Computed values

LAK on r2SCAN geometries gives a Zn atom (bonded to 5 O; 3.91 Å from the defect) at interstitial H (charge -1; as H on metal; nearest metals Ga at 1.7 Å, Zn at 1.8 Å, Zn at 2.6 Å, In at 3.0 Å and Ga at 3.1 Å) in amorphous InGaZnO4 quenched at 270 K/ps (remark: such values missed their lab check; a learned potential made the glass; usually not the lowest form at this charge) a ⁶⁷Zn NMR quadrupolar coupling parameter C_Q of 26.2 MHz. r²SCAN predicts that a Zn atom (bonded to 5 O at 1.89 to 2.22 Å) in amorphous mixed oxide of indium, gallium and zinc in the atomic proportions 2:2:1 (defect-free, quenched sample 6) (remark: such values missed their lab check; a learned potential made the glass; the sign means little, as η is near 1) has a ⁶⁷Zn NMR quadrupolar coupling parameter C_Q of -31.5 MHz and a quadrupole asymmetry parameter η of 0.94. LAK on r2SCAN geometries predicts that a Zn atom (bonded to 4 O at 1.94 to 2.00 Å) in amorphous ternary oxide containing gallium and zinc in a mole ratio of 1 to 5 (defect-free, quenched sample 1) (remark: such values missed their lab check; a learned potential made the glass) has a ⁶⁷Zn NMR quadrupolar coupling parameter C_Q of -10.6 MHz. r²SCAN gives a Zn atom (bonded to 3 O and 1 H; to 4 O without the defect; 1.70 Å from the defect) at interstitial H (charge -1; as H on metal; nearest metals Zn at 1.7 Å, Zn at 1.7 Å, Ga at 2.6 Å, Zn at 2.7 Å and Ga at 3.0 Å) in amorphous mixed oxide of indium, gallium and zinc in the atomic proportions 1:3:6 (remark: such values missed their lab check; a learned potential made the glass; usually not the lowest form at this charge; the sign means little, as η is near 1) a ⁶⁷Zn NMR quadrupolar coupling parameter C_Q of -18.8 MHz and a quadrupole asymmetry parameter η of 0.90. LAK on r2SCAN geometries gives a Zn atom (bonded to 2 O and 2 H; to 4 O without the defect; 1.64 Å from the defect) at an O vacancy holding two H (charge 0; as two H on metals; the missing O was bonded to 1 Ga and 3 Zn; nearest metals Zn at 1.6 Å, Ga at 1.9 Å, Zn at 1.9 Å, Zn at 3.0 Å and Zn at 3.2 Å) in amorphous ternary oxide containing gallium and zinc in a mole ratio of 1 to 2 (remark: such values missed their lab check; a learned potential made the glass) a ⁶⁷Zn NMR quadrupolar coupling parameter C_Q of -18.5 MHz. r2SCAN with semicore states predicts that a Zn atom (bonded to 4 O at 1.89 to 2.02 Å) in amorphous mixed oxide of indium, gallium and zinc in the atomic proportions 1:1:2 (defect-free, quenched sample 1) (remark: such values missed their lab check; a learned potential made the glass) has a ⁶⁷Zn NMR quadrupolar coupling parameter C_Q of -15.5 MHz. LAK on r2SCAN geometries predicts that a Zn atom (bonded to 4 O at 1.95 to 2.01 Å) in amorphous mixed oxide of indium, gallium and zinc in the atomic proportions 4:2:3 (defect-free, quenched sample 6) (remark: such values missed their lab check; a learned potential made the glass) has a ⁶⁷Zn NMR quadrupolar coupling parameter C_Q of 11.0 MHz. LAK on r2SCAN geometries predicts that a Zn atom (bonded to 4 O at 1.90 to 2.10 Å) in amorphous ternary oxide containing indium and zinc in a mole ratio of 1 to 3 (defect-free, quenched sample 2) (remark: such values missed their lab check; a learned potential made the glass) has a ⁶⁷Zn NMR quadrupolar coupling parameter C_Q of -27.6 MHz. HSE06 on r2SCAN geometries predicts that a Zn atom (bonded to 4 O; 2.62 Å from the defect) at interstitial H (charge -1; as a hydroxyl; nearest metals Zn at 2.5 Å, Ga at 2.6 Å, Zn at 2.6 Å, Zn at 2.6 Å and In at 2.7 Å) in amorphous In-Ga-Zn oxide (In:Ga:Zn = 3:1:2) (remark: such values missed their lab check; a learned potential made the glass; it may ionize in a larger cell; metals trap two of the electrons, and in HSE06 such forms are almost never as stable as charge +1; includes a lasting rearrangement of the glass) has a ⁶⁷Zn NMR quadrupolar coupling parameter C_Q of 17.0 MHz. LAK on r2SCAN geometries gives a Zn atom (bonded to 4 O; 2.49 Å from the defect) at an O vacancy holding two H (charge +2; as one H on metal and a hydroxyl; the missing O was bonded to 2 Ga and 1 Zn; nearest metals Ga at 1.9 Å, Ga at 2.0 Å, Zn at 2.9 Å, Ga at 3.3 Å and Ga at 3.3 Å) in amorphous In-Ga-Zn oxide (In:Ga:Zn = 1:3:2) (remark: such values missed their lab check; a learned potential made the glass; the sign means little, as η is near 1) a ⁶⁷Zn NMR quadrupolar coupling parameter C_Q of -11.7 MHz. r²SCAN gives a Zn atom (bonded to 4 O at 1.88 to 2.30 Å) in amorphous In-Zn oxide (In:Zn = 1:1) (defect-free, quenched sample 2) (remark: such values missed their lab check; a learned potential made the glass) a ⁶⁷Zn NMR quadrupolar coupling parameter C_Q of 29.8 MHz and a quadrupole asymmetry parameter η of 0.72. HSE06 on r2SCAN geometries gives a Zn atom (with a share of the trapped electrons; neighbours O at 1.96 and 1.96 Å; nearest metal Zn at 2.47 Å; 1.36 Å from the defect) at an O vacancy (charge 0; the missing O was bonded to 4 Zn; nearest metals Zn at 1.4 Å, Zn at 1.7 Å, Zn at 2.1 Å, Zn at 2.5 Å and Zn at 3.6 Å) in amorphous ternary oxide containing indium and zinc in a mole ratio of 1 to 5 (remark: such values missed their lab check; a learned potential made the glass) a ⁶⁷Zn NMR quadrupolar coupling parameter C_Q of 42.4 MHz and a quadrupole asymmetry parameter η of 0.19. r²SCAN gives a Zn atom (bonded to 4 O; to 5 O without the defect; 2.42 Å from the defect) at an O vacancy (charge +2; the missing O was bonded to 1 In and 3 Zn; nearest metals Zn at 1.8 Å, Zn at 2.4 Å, Zn at 2.5 Å, Zn at 2.9 Å and In at 3.2 Å) in amorphous mixed oxide of indium, gallium and zinc in the atomic proportions 5:1:6 (remark: such values missed their lab check; a learned potential made the glass) a ⁶⁷Zn NMR quadrupolar coupling parameter C_Q of 15.1 MHz and a quadrupole asymmetry parameter η of 0.56. LAK on r2SCAN geometries gives a Zn atom (bonded to 4 O; 3.45 Å from the defect) at an O vacancy (charge 0; the missing O was bonded to 1 Ga and 3 Zn; nearest metals Zn at 1.5 Å, Ga at 1.6 Å, Zn at 2.2 Å, Zn at 2.6 Å and Zn at 2.8 Å) in amorphous In-Ga-Zn oxide (In:Ga:Zn = 1:1:4) (remark: such values missed their lab check; a learned potential made the glass; includes a lasting rearrangement of the glass) a ⁶⁷Zn NMR quadrupolar coupling parameter C_Q of 15.4 MHz. r²SCAN gives a Zn atom (bonded to 5 O; to 6 O without the defect; 2.55 Å from the defect) at an O vacancy holding one H (charge -1; as H on metal; the missing O was bonded to 4 In; nearest metals Ga at 1.7 Å, In at 1.7 Å, In at 1.8 Å, In at 3.2 Å and Zn at 3.6 Å) in amorphous mixed oxide of indium, gallium and zinc in the atomic proportions 4:1:1 (remark: such values missed their lab check; a learned potential made the glass; it may ionize in a larger cell; metals trap two of the electrons, and in HSE06 such forms are almost never as stable as charge +1) a ⁶⁷Zn NMR quadrupolar coupling parameter C_Q of 17.8 MHz and a quadrupole asymmetry parameter η of 0.22. LAK on r2SCAN geometries gives a Zn atom (bonded to 4 O; to 5 O without the defect; 2.58 Å from the defect) at an O vacancy holding one H (charge +1; as H on metal; the missing O was bonded to 2 In and 2 Zn; nearest metals Zn at 1.8 Å, In at 2.2 Å, Zn at 2.6 Å, In at 3.1 Å and Ga at 3.1 Å) in amorphous mixed oxide of indium, gallium and zinc in the atomic proportions 3:1:1 (remark: such values missed their lab check; a learned potential made the glass) a ⁶⁷Zn NMR quadrupolar coupling parameter C_Q of 11.1 MHz. r2SCAN with semicore states gives a Zn atom (bonded to 4 O at 1.90 to 2.02 Å) in amorphous mixed oxide of indium, gallium and zinc in the atomic proportions 2:1:3 (defect-free, quenched sample 2) (remark: such values missed their lab check; a learned potential made the glass) a ⁶⁷Zn NMR quadrupolar coupling parameter C_Q of -23.2 MHz.